First-principles data

MgZn2O3 [P-3m1] | HSEsol (remark: doubtful: it includes the strain energy of another functional's geometry) | total energy with respect to the P2/m-ordered phase 1.906 meV atom⁻¹
Pt3LiPd [P2_1/m] | SCAN (remark: doubtful: it includes the strain energy of another functional's geometry) | total energy with respect to the P2/m-ordered phase 23.50 meV atom⁻¹
Sn2S3Se [Cm], Cm order | PBE+D3(BJ) | total energy with respect to the P2/m-ordered phase 0.093 meV atom⁻¹
ScInN2 [P4/mmm] | GGA-PBEsol | total energy with respect to the P2/m-ordered phase 26.12 meV atom⁻¹